Calculated properties

Crystal, Symmetry, Functional, Fermi-level density of states projected onto carbon p orbitals [per eV per atom of any kind]
orthorhombic LiB₂C₂, Pnnm, DFT (r2SCAN), 0.172
trigonal LuBe₂C₂, P-3m1, DFT (r2SCAN), 0.258
orthorhombic Y₂ReC₂, Pnma, DFT (r2SCAN), 0.052
Ta3C2, P-3m1, DFT (r2SCAN), 0.026
Sc2InC, P63/mmc, DFT (r2SCAN), 0.004